First-principles data

| Crystal | Space group | System | Functional | Remark | Result |
|---|---|---|---|---|---|
| Ge2S3 | Pnma | - | SevenNet-0 (machine-learned potential) | doubtful: it includes the strain energy of another functional's geometry | formation energy from the elements -0.2 eV atom⁻¹ |
| C4H12Cl2PtS2 | P21/c | at 1 GPa | r2SCAN+D3(BJ) | doubtful | m$_h$* (harmonic average over directions) 9.280 mₑ |
| Mg$_2$GdNi$_9$ | R$\bar{3}$m, No. 166 | - | GGA-PBEsol | - | theoretical density 7.885 g/cm3; mean NN distance 2.475 Å; unit-cell parameter a 4.789 Å; c 23.35 Å; ⟨d⟩ from the Gd site to its 20 NNs 3.027 Å |
| Lu$_2$Rh$_5$B$_4$ | Fmmm, No. 69 | - | SOGGA11 | - | D(E) averaged from about 0.4 eV below to about 0.4 eV above E$_F$ 0.323 states/eV per atom |
| K$_2$MnFeC$_6$N$_6$ | Fm$\bar{3}$m, No. 225 | - | PBEsol+DMFT | - | long-time d-shell moment in the paramagnet (maximum over sites) 4.748 μB; largest instantaneous d-electron local moment 4.774 μB |
| Lu$_2$IrCo | P4/mmm, No. 123 | at p = 2.5 GPa | r²SCAN | - | ΔV/V -1.846 % |
| C$_{10}$H$_4$Br$_2$N$_4$S$_4$ | P2$_1$/c, No. 14 | at p = 3 GPa | DD-RSH-CAM | - | calculated E$_g$ 2.6 eV |
| Sc2MnCuC | P4/mmm | - | r²SCAN | not the ground state | magnetic moment 0.6 Bohr magnetons per atom |
| VCo$_5$Al$_2$ | R$\bar{3}$m, No. 166 | - | HSE | - | calculated E$_g$ 0.0 eV |
| TiAlTa2O8 | P2 | - | GGA-PBEsol | - | formation energy from the elements -3.0 eV atom⁻¹ |
| MnPtGe | P6$_3$/mmc, No. 194 | - | DFT-LDA | - | bulk modulus 165 GPa |
| HfAu$_2$ | I4/mmm, No. 139 | at p = 9 GPa | SevenNet-l3i5 (machine-learned potential) | without LO-TO splitting | highest optical phonon frequency at Γ 146 cm⁻¹ |